Computed values

With r²SCAN+U+rVV10, we obtain for TlCrF3 in P3121 a calculated band gap of 0.95 eV.

Calculations on rhombohedral Li2Cd(CO3)2 in R-3, #148 with GW (G₀W₀@r²SCAN) yield a calculated band gap of 6.58 eV.